DFT results

We ran HSE06 (on a learned potential's structures, which DFT didn't relax again where its forces were small, with any size correction from that potential's own relaxations, and in HSE06's lattice) on Ga₄SnO₈ (space group C2/m) and found that its HSE06-calculated migration energy Em for 3D diffusion of H_i is 1.77 eV.

We ran a search for hops corrected in HSE06 (with a learned potential, which alone relaxed some or all structures) on Ba₂InVO₆ (space group Fm3̄m) (ion: H, by: interstitial, directions: 3) and found that its HSE06-calculated migration energy Em for 3D diffusion of H_i is 0.61 eV.

We ran a search for hops corrected in HSE06 (with a learned potential, which alone relaxed some or all structures) on BaNd2Sc2O7 (space group P42/mnm) (remark: here with no correction for the supercell's size) and found that its HSE06-calculated migration energy Em for 3D diffusion of H_i is 1.05 eV.

When BaNd₂In₂O₇ (space group P4₂/mnm) is calculated with HSE06 (on a learned potential's structures, which DFT didn't relax again where its forces were small, with any size correction from that potential's own relaxations, and in HSE06's lattice), the HSE06-calculated migration energy Em for 3D diffusion of H_i is 0.93 eV.

When scheelite-type dysprosium vanadate (ion: H, by: interstitial, directions: 3) is calculated with a search for hops corrected in HSE06 (with a learned potential, which alone relaxed some or all structures), the HSE06-calculated migration energy Em for 3D diffusion of H_i is 0.60 eV.

We ran a search for hops corrected in HSE06 (with a learned potential, which alone relaxed some or all structures) on lithium orthovanadate (Li₃VO₄) (space group I4̄2m) (ion: H, by: interstitial, directions: 3) and found that its HSE06-calculated migration energy Em for 3D diffusion of H_i is 0.35 eV.

When Sr₂Ca₄Mn₅TiO₁₈ (space group P3̄) (ion: H, by: interstitial, directions: 3) is calculated with a search for hops corrected in HSE06 (with a learned potential, which alone relaxed some or all structures), the HSE06-calculated migration energy Em for 3D diffusion of H_i is 0.81 eV.

We ran HSE06 (on a learned potential's structures, which DFT didn't relax again where its forces were small, with any size correction from that potential's own relaxations, and in HSE06's lattice) on Ho₃Th₂Pa₃O₁₆ (space group Im3̄m) (ion: H, by: interstitial, directions: 3) and found that its HSE06-calculated migration energy Em for 3D diffusion of H_i is 0.44 eV.

When pyrochlore lutetium pyrogermanate (space group Fd3̄m) (ion: H, by: interstitial, directions: 3) is calculated with HSE06 (on a learned potential's structures, which DFT didn't relax again where its forces were small, with any size correction from that potential's own relaxations, and in HSE06's lattice), the HSE06-calculated migration energy Em for 3D diffusion of H_i is 0.69 eV.

We ran a search for hops corrected in HSE06 (with a learned potential, which alone relaxed some or all structures) on NbBO4 (space group I41/amd) (ion: H, by: interstitial, directions: 3) and found that its HSE06-calculated migration energy Em for 3D diffusion of H_i is 0.93 eV.

We ran a search for hops corrected in HSE06 (with a learned potential, which alone relaxed some or all structures) on perovskite dysprosium orthogallate and found that its HSE06-calculated migration energy Em for 3D diffusion of H_i is 0.62 eV.

We ran a search for hops corrected in HSE06 (with a learned potential, which alone relaxed some or all structures) on Gd₃LuPa₄O₁₆ (space group P4̄m2) (ion: H, by: interstitial, directions: 3) and found that its HSE06-calculated migration energy Em for 3D diffusion of H_i is 0.34 eV.

We ran a search for hops corrected in HSE06 (with a learned potential, which alone relaxed some or all structures) on Na₂DyTcO₆ (space group P2₁/c) (ion: H, by: interstitial, directions: 3) and found that its HSE06-calculated migration energy Em for 3D diffusion of H_i is 0.44 eV.

We ran a search for hops corrected in HSE06 (with a learned potential, which alone relaxed some or all structures) on SrLa₂O₄ (space group I4̄2d) (ion: H, by: interstitial, directions: 3) and found that its HSE06-calculated migration energy Em for 3D diffusion of H_i is 0.49 eV.

When Mg5Zn3O8 (space group P4/mmm) (ion: H, by: interstitial, directions: 3) is calculated with a search for hops corrected in HSE06 (with a learned potential, which alone relaxed some or all structures), the HSE06-calculated migration energy Em for 3D diffusion of H_i is 0.45 eV.

We ran a search for hops corrected in HSE06 (with a learned potential, which alone relaxed some or all structures) on tristrontium silicate (Sr₃SiO₅) (space group P4/ncc) and found that its HSE06-calculated migration energy Em for 3D diffusion of H_i is 1.58 eV.